Relaxed structures from a DFT study of Mg on Mo's site in free-standing monolayer 2H-MoSe2

They can include metastable forms and reference structures, such as a clean host or a free molecule. Learned potentials proposed many of the starting structures, and made any amorphous part.

A slab (MgMo35Se72, net moment 2 μB), relaxed in rev-vdW-DF2:
108
Lattice="19.8217 0 0 -9.9108 17.1661 0 0 0 19" pbc="T T F"
Se 3.29 1.9 7.844
Se 6.611 1.911 7.827
Se 9.912 1.91 7.826
Se 13.214 1.91 7.827
Se 16.538 1.897 7.846
Se 0.002 2.05 7.812
Se -1.666 4.831 7.82
Se 1.669 4.831 7.819
Se 4.961 4.77 7.828
Se 8.262 4.769 7.828
Se 11.563 4.769 7.828
Se 14.864 4.768 7.827
Se -3.307 7.644 7.823
Se 3.309 7.644 7.824
Se 6.61 7.627 7.827
Se 9.912 7.627 7.828
Se 13.213 7.627 7.826
Se 0.001 7.652 7.825
Se -4.945 10.479 7.823
Se -1.648 10.492 7.823
Se 1.648 10.492 7.824
Se 4.945 10.478 7.823
Se 8.261 10.485 7.827
Se 11.562 10.485 7.826
Se -6.564 13.308 7.819
Se -3.284 13.34 7.823
Se 0 13.347 7.823
Se 3.284 13.339 7.824
Se 6.562 13.305 7.818
Se 9.911 13.366 7.843
Se -8.139 16.143 7.809
Se 8.137 16.14 7.812
Se -4.896 16.197 7.819
Se -1.637 16.209 7.823
Se 1.637 16.208 7.823
Se 4.894 16.194 7.819
Mg -0.002 0 9.498
Mo 6.637 -0.001 9.501
Mo 9.911 0.001 9.5
Mo 13.186 -0.001 9.501
Mo 4.96 2.863 9.501
Mo 8.262 2.861 9.501
Mo 11.563 2.861 9.5
Mo 14.866 2.861 9.501
Mo -1.656 2.956 9.502
Mo 1.664 2.956 9.502
Mo -3.317 5.748 9.501
Mo 3.319 5.749 9.502
Mo 6.61 5.723 9.501
Mo 9.912 5.721 9.501
Mo 13.215 5.722 9.5
Mo 0.001 5.758 9.502
Mo -4.957 8.582 9.5
Mo -1.653 8.594 9.501
Mo 1.654 8.594 9.501
Mo 4.958 8.582 9.501
Mo 8.259 8.58 9.501
Mo 11.564 8.58 9.5
Mo -6.592 11.419 9.5
Mo -3.295 11.438 9.5
Mo 0 11.444 9.5
Mo 3.296 11.437 9.501
Mo 6.592 11.417 9.501
Mo 9.911 11.439 9.5
Mo 8.183 14.247 9.501
Mo -8.186 14.251 9.5
Mo -4.925 14.288 9.5
Mo -1.642 14.301 9.5
Mo 1.642 14.301 9.5
Mo 4.925 14.286 9.501
Mo -6.523 17.129 9.501
Mo 6.523 17.122 9.501
Se 3.291 1.9 11.159
Se 6.612 1.91 11.175
Se 9.912 1.91 11.175
Se 13.213 1.91 11.175
Se 16.537 1.896 11.157
Se 0.002 2.048 11.189
Se -1.667 4.831 11.184
Se 1.669 4.831 11.184
Se 4.961 4.77 11.176
Se 8.262 4.769 11.173
Se 11.563 4.768 11.173
Se 14.863 4.768 11.175
Se -3.308 7.645 11.178
Se 3.309 7.645 11.179
Se 6.611 7.628 11.175
Se 9.912 7.627 11.173
Se 13.213 7.627 11.174
Se 0.001 7.653 11.178
Se -4.945 10.479 11.177
Se -1.648 10.493 11.177
Se 1.648 10.493 11.178
Se 4.945 10.479 11.178
Se 8.261 10.485 11.175
Se 11.562 10.485 11.174
Se -6.564 13.308 11.182
Se -3.284 13.34 11.177
Se 0 13.347 11.177
Se 3.283 13.339 11.177
Se 6.562 13.305 11.183
Se 9.911 13.366 11.158
Se -8.14 16.144 11.191
Se 8.139 16.14 11.188
Se -4.895 16.196 11.182
Se -1.637 16.209 11.178
Se 1.637 16.208 11.178
Se 4.894 16.194 11.183

A slab (MgMo35Se72, charge -1, net moment 3 μB), relaxed in rev-vdW-DF2:
108
Lattice="19.8217 0 0 -9.9108 17.1661 0 0 0 19" pbc="T T F"
Se 3.288 1.898 7.847
Se 6.608 1.906 7.829
Se 9.911 1.907 7.828
Se 13.214 1.906 7.828
Se 16.534 1.898 7.846
Se 0 2.023 7.807
Se -1.661 4.822 7.816
Se 1.662 4.822 7.816
Se 4.955 4.769 7.83
Se 8.259 4.768 7.83
Se 11.563 4.768 7.829
Se 14.867 4.77 7.829
Se -3.305 7.644 7.824
Se 3.305 7.643 7.825
Se 6.607 7.629 7.828
Se 9.911 7.63 7.83
Se 13.214 7.63 7.828
Se 0 7.65 7.826
Se -4.944 10.482 7.824
Se -1.647 10.493 7.824
Se 1.647 10.493 7.824
Se 4.944 10.482 7.824
Se 8.258 10.49 7.829
Se 11.564 10.491 7.829
Se -6.566 13.317 7.815
Se -3.285 13.341 7.825
Se 0 13.346 7.823
Se 3.285 13.341 7.825
Se 6.566 13.316 7.815
Se 9.911 13.37 7.846
Se -8.159 16.155 7.807
Se -4.904 16.194 7.816
Se -1.639 16.206 7.824
Se 1.639 16.206 7.823
Se 4.904 16.194 7.815
Se 8.159 16.155 7.807
Mg 0 0 9.499
Mo 4.958 2.863 9.501
Mo 8.26 2.859 9.501
Mo 11.561 2.859 9.5
Mo 14.864 2.863 9.5
Mo -1.663 2.954 9.501
Mo 1.663 2.954 9.501
Mo -3.31 5.749 9.5
Mo 3.31 5.749 9.501
Mo 6.606 5.724 9.501
Mo 9.911 5.722 9.5
Mo 13.215 5.724 9.5
Mo 0 5.754 9.501
Mo -4.953 8.584 9.5
Mo -1.652 8.595 9.5
Mo 1.652 8.595 9.501
Mo 4.953 8.584 9.501
Mo 8.257 8.583 9.5
Mo 11.565 8.583 9.5
Mo -6.587 11.426 9.5
Mo -3.294 11.438 9.5
Mo 0 11.444 9.5
Mo 3.294 11.438 9.5
Mo 6.587 11.425 9.5
Mo 9.911 11.441 9.5
Mo -8.184 14.249 9.5
Mo 8.184 14.249 9.5
Mo -4.927 14.289 9.5
Mo -1.641 14.3 9.5
Mo 1.641 14.3 9.5
Mo 4.928 14.289 9.5
Mo -6.521 17.13 9.501
Mo 6.52 17.13 9.5
Mo -3.278 17.158 9.501
Mo 0 17.164 9.5
Mo 3.277 17.158 9.5
Se 3.288 1.898 11.155
Se 6.608 1.906 11.172
Se 9.911 1.907 11.172
Se 13.214 1.906 11.171
Se 16.534 1.898 11.154
Se -0.001 2.021 11.193
Se -1.662 4.822 11.186
Se 1.661 4.822 11.186
Se 4.955 4.769 11.173
Se 8.259 4.768 11.171
Se 11.563 4.768 11.171
Se 14.867 4.769 11.172
Se -3.305 7.644 11.177
Se 3.305 7.644 11.177
Se 6.607 7.629 11.173
Se 9.911 7.63 11.171
Se 13.214 7.63 11.172
Se 0 7.651 11.176
Se -4.944 10.482 11.177
Se -1.647 10.493 11.177
Se 1.648 10.493 11.177
Se 4.944 10.482 11.177
Se 8.258 10.49 11.172
Se 11.564 10.491 11.172
Se -6.566 13.317 11.185
Se -3.285 13.341 11.175
Se 0 13.346 11.176
Se 3.285 13.341 11.175
Se 6.566 13.317 11.185
Se 9.911 13.37 11.154
Se -8.16 16.155 11.193
Se -4.904 16.194 11.186
Se -1.639 16.206 11.176
Se 1.639 16.206 11.176
Se 4.904 16.194 11.185
Se 8.16 16.155 11.193

A slab (MgMo35Se72, charge -2), relaxed in rev-vdW-DF2:
108
Lattice="19.8217 0 0 -9.9108 17.1661 0 0 0 19" pbc="T T F"
Se 3.299 1.905 7.835
Se 6.612 1.905 7.829
Se 9.915 1.905 7.829
Se 13.223 1.902 7.83
Se -0.003 2.036 7.809
Se -1.658 4.839 7.807
Se 1.663 4.817 7.82
Se 4.956 4.771 7.829
Se 8.262 4.768 7.83
Se 11.569 4.766 7.832
Se 14.875 4.764 7.83
Se -3.303 7.648 7.824
Se 3.303 7.645 7.821
Se 6.607 7.631 7.829
Se 9.913 7.63 7.831
Se 13.219 7.629 7.83
Se 0.002 7.656 7.824
Se -4.942 10.485 7.823
Se -1.648 10.496 7.823
Se 1.645 10.493 7.823
Se 4.94 10.481 7.823
Se 8.258 10.493 7.83
Se 11.566 10.492 7.829
Se -6.569 13.319 7.816
Se -3.288 13.343 7.824
Se -0.004 13.345 7.823
Se 3.278 13.335 7.824
Se 6.56 13.313 7.816
Se 9.911 13.372 7.846
Se 8.136 16.145 7.81
Se -8.168 16.16 7.814
Se -4.913 16.201 7.82
Se -1.641 16.204 7.822
Se 1.634 16.203 7.824
Se 4.887 16.181 7.807
Se 16.559 1.884 7.864
Mg 19.807 0.005 9.498
Mo 1.69 2.94 9.498
Mo 4.962 2.862 9.498
Mo 8.265 2.86 9.499
Mo 11.568 2.856 9.5
Mo 14.874 2.858 9.5
Mo -1.635 2.987 9.499
Mo 6.609 5.725 9.499
Mo 9.914 5.721 9.5
Mo 13.222 5.722 9.5
Mo -3.306 5.755 9.5
Mo -0.003 5.765 9.499
Mo 3.31 5.756 9.498
Mo -4.951 8.588 9.5
Mo -1.65 8.6 9.5
Mo 1.653 8.598 9.5
Mo 4.95 8.585 9.5
Mo 8.258 8.584 9.5
Mo 11.568 8.583 9.5
Mo -6.583 11.425 9.499
Mo -3.293 11.44 9.5
Mo -0.002 11.445 9.5
Mo 3.289 11.435 9.5
Mo 6.58 11.422 9.5
Mo 9.914 11.444 9.5
Mo 8.184 14.232 9.499
Mo -8.186 14.259 9.498
Mo -4.927 14.288 9.499
Mo -1.643 14.299 9.5
Mo 1.636 14.295 9.5
Mo 4.914 14.283 9.5
Mo 6.497 17.093 9.5
Mo -6.533 17.151 9.498
Mo -3.274 17.155 9.499
Mo -0.003 17.16 9.5
Mo 3.272 17.151 9.5
Se 16.56 1.884 11.135
Se 3.298 1.905 11.161
Se 6.611 1.905 11.169
Se 9.914 1.905 11.17
Se 13.223 1.902 11.17
Se -0.002 2.035 11.187
Se -1.657 4.838 11.191
Se 1.663 4.816 11.176
Se 4.956 4.771 11.168
Se 8.261 4.768 11.169
Se 11.568 4.766 11.169
Se 14.875 4.764 11.17
Se -3.303 7.648 11.176
Se 3.303 7.644 11.177
Se 6.607 7.631 11.17
Se 9.913 7.63 11.169
Se 13.218 7.629 11.171
Se 0.002 7.655 11.175
Se -4.943 10.486 11.177
Se -1.649 10.495 11.177
Se 1.645 10.493 11.177
Se 4.941 10.481 11.177
Se 8.259 10.493 11.169
Se 11.566 10.492 11.17
Se -6.569 13.32 11.182
Se -3.288 13.344 11.175
Se -0.004 13.345 11.177
Se 3.278 13.335 11.176
Se 6.561 13.313 11.183
Se 9.911 13.373 11.152
Se 8.138 16.145 11.188
Se -8.168 16.16 11.182
Se -4.914 16.201 11.177
Se -1.642 16.205 11.177
Se 1.634 16.203 11.176
Se 4.888 16.181 11.193
